Computed values

[vdW-DF-cx] CoCu3Au4In4 (P2/m) (remark: doubtful: it includes the strain energy of another functional's geometry): formation energy referenced to the Imma phases of CuAuIn and CoAuIn = -14.37 meV atom⁻¹